crystal  space group  theory  result
tetragonal Ra₂MnNbO₆  I4/mmm  r2SCAN+U  E(VB) − E(VB−1) in the spin channel of the valence-band maximum 0.48 eV
triclinic Ca₃Mn₃N₅  P1̄  DFT (r2SCAN)  E(VB) − E(VB−1) in the spin channel of the valence-band maximum 0.01 eV
orthorhombic Cu₃O₂(PO₄)  Cmc2₁  DFT (r2SCAN)  E(VB) − E(VB−1) in the spin channel of the valence-band maximum 0.00 eV
monoclinic Ba₃Np₂PuO₉  C2/m  DFT (r2SCAN)  E(VB) − E(VB−1) in the spin channel of the valence-band maximum 0.00 eV
K2AuPuO6  I4/mmm  DFT (r2SCAN)  E(VB) − E(VB−1) in the spin channel of the valence-band maximum 0.05 eV
Rb2FeNpO6  Fm-3m  r2SCAN+U  E(VB) − E(VB−1) in the spin channel of the valence-band maximum 0.00 eV
orthorhombic Li₂AgGeF₈  Cmmm  DFT (r2SCAN)  E(VB) − E(VB−1) in the spin channel of the valence-band maximum 0.33 eV
monoclinic Fr₂U₃S₈  C2/m  r2SCAN+rVV10  E(VB) − E(VB−1) in the spin channel of the valence-band maximum 0.39 eV
Rb2WOCl5  I4mm  r2SCAN+U+rVV10  E(VB) − E(VB−1) in the spin channel of the valence-band maximum 0.50 eV
monoclinic K₂Sr₂NpO₆  C2/m  DFT (r2SCAN)  E(VB) − E(VB−1) in the spin channel of the valence-band maximum 0.98 eV; splitting between the highest spin-up and highest spin-down valence states 0.89 eV
monoclinic FeAu₂InO₆  C2/c  r2SCAN+U  E(VB) − E(VB−1) in the spin channel of the valence-band maximum 0.00 eV
CaEu3Nb2O9  P-3m1  DFT (r2SCAN)  E(VB) − E(VB−1) in the spin channel of the valence-band maximum 0.00 eV